{"compound": "Li₄SBr₂", "space_group": "P4₁22", "method": "r2SCAN", "mean atomic volume [Å³/atom]": 22}
{"compound": "Bi2AuPuO8", "space_group": "P-1", "method": "r2SCAN", "mean atomic volume [Å³/atom]": 15}
{"compound": "KNbOI4", "space_group": "C2", "method": "r2SCAN+rVV10", "conduction-band mass along the layers [m_0]": 1.1, "m*_DOS (electrons) [m_0]": 2.3, "effective conduction band density of states (300 K) [cm^-3]": 8.7e+19, "spacing of the two lowest CBs [eV]": 0.95, "effective mass of a hole (m*_h) [m_0]": 1.0, "hole effective mass parallel to the layers [m_0]": 0.74}
{"compound": "Ce₂RhIr", "space_group": "P2₁/m", "method": "r2SCAN", "real permittivity ε′ at 633 nm": 10, "imaginary part of the relative permittivity at 633 nm": 28}